DFT results

r2SCAN meta-GGA run on ordered W0.25Mo0.75S0.25Se1.75, atomically thin sheet (remark: doubtful) finished: ionization energy = 5.64 eV
DFT (PBE) run on VSeTe, atomically thin sheet, +2% uniaxial strain along the shortest lattice vector finished: ionization energy = 5.27 eV